Simulation summary

tetragonal Al4GaN2P3 (I-4m2) (+1.6% (001) biaxial strain, out-of-plane dimension fixed) was studied in r²SCAN, where its lowest ω_opt(Γ) (< 0 if imaginary) equals 101.2 cm^-1. Within HSE03, L10 manganese aluminum (-2.4% (110) biaxial strain, out-of-plane dimension fixed) (remark: doubtful) is found to have a lowest ω_opt(Γ) (< 0 if imaginary) of 260.1 cm^-1. Within GGA-PBEsol, orthorhombic ordered Cd0.5Zn0.5Se0.5Te0.5 (I2_12_12_1) (under 8 GPa) is found to have a lowest ω_opt(Γ) (< 0 if imaginary) of 14.20 cm^-1. trigonal scandium indium gallium nitride ScIn3Ga2N6 (P3m1) was studied in MACE-MPA-0+D3(BJ) (machine-learned potential), where its lowest ω_opt(Γ) (< 0 if imaginary) equals 43.28 cm^-1. Within r²SCAN, rhombohedral ordered Mg0.4Cd0.6S0.6Te0.4 (R3m) is found to have a lowest ω_opt(Γ) (< 0 if imaginary) of 25.44 cm^-1. tetragonal intermetallic CaZr2Ir2 (I4/mmm) (+3% (001) biaxial strain, out-of-plane dimension fixed) was studied in HSE, where its lowest ω_opt(Γ) (< 0 if imaginary) equals 95.78 cm^-1. Cu6MgAl (Fm-3m) was studied in GGA-PBEsol, where its lowest ω_opt(Γ) (< 0 if imaginary) equals 90.16 cm^-1. tetragonal intermetallic V8Pd (I4/mmm) (under 3 GPa) was studied in GGA-PBEsol, where its lowest ω_opt(Γ) (< 0 if imaginary) equals 149.2 cm^-1. Within rVV10, trigonal ordered Hf0.25Zr0.75S0.75Se1.25 (P3m1) is found to have a lowest ω_opt(Γ) (< 0 if imaginary) of 16.30 cm^-1. monoclinic ordered MgScMo0.5W0.5O4 (C2/m) (ε_[010] = +1.5%, uniaxial) was studied in GGA-PBEsol (remark: not the ground state), where its lowest ω_opt(Γ) (< 0 if imaginary) equals -352.9 cm^-1. rhombohedral Ga4HgP4Se (R3m) (-0.75% (0001) biaxial strain) was studied in GGA-PBEsol, where its lowest ω_opt(Γ) (< 0 if imaginary) equals 22.46 cm^-1. orthorhombic barium bromide Ba2Br5 (Ibam) (-2.25% (001) biaxial strain, out-of-plane dimension fixed) was studied in GGA-PBEsol, where its lowest ω_opt(Γ) (< 0 if imaginary) equals 48.54 cm^-1. tetragonal intermetallic V4Au (I4/m) (in the Ta4Au lattice) was studied in HSE, where its lowest ω_opt(Γ) (< 0 if imaginary) equals -215.0 cm^-1. orthorhombic cobalt gallium germanide Co3Ga2Ge (Cmmm) (sheared by +3.6% between the [100] and [001] axes) was studied in r²SCAN, where its lowest ω_opt(Γ) (< 0 if imaginary) equals 107.8 cm^-1. Within optB88-vdW, TiAl3-type Pd3In (I4/mmm) is found to have a lowest ω_opt(Γ) (< 0 if imaginary) of 125.4 cm^-1. Experiment gives Sc2Ge2O7 (C2/m) a refractive index of 1.847. thortveitite-type scandium pyrogermanate (C2/m) was studied in r²SCAN+D3(BJ), where its lowest ω_opt(Γ) (< 0 if imaginary) equals 11.11 cm^-1, its mean electronic dielectric constant ε∞ equals 3.575 and its zero-frequency electronic refractive index (directional average) equals 1.891.